Calculated properties

TaS2 (C2/m, #12) by DFT (r2SCAN) => plasmonic figure of merit −ε′/ε″ at 1550 nm 0.12, reflectivity at 1550 nm 60 %, polarization-dependent reflectance difference (1550 nm) 47 points, intermediate-to-maximum principal plasma frequency ratio 0.51